DFT results

Crystal	Case	Functional	Remark	Initial-state O 1s core-level binding energy shift relative to the O average in the defect-free film [eV]	Initial-state O 1s core-level binding energy shift relative to the same atom in the defect-free structure [eV]
InGaZnO<sub>4</sub> in the amorphous phase	O atom (bonded to 2 Ga and 1 Zn; 3.66 Å from the defect) at an O vacancy holding one H (charge -1; as H on metal; the missing O was bonded to 1 In and 2 Zn; nearest metals Zn at 1.9 Å, In at 2.2 Å, Zn at 2.4 Å, Ga at 3.0 Å and Zn at 3.5 Å)	r2SCAN	not checked against measurements; a learned potential made the glass; metals trap two of the electrons, and in HSE06 such forms are almost never as stable as charge +1; without the cell's charged background, about 0.2 eV higher per unit of positive charge; with the core hole its sign may differ	0.12	0.00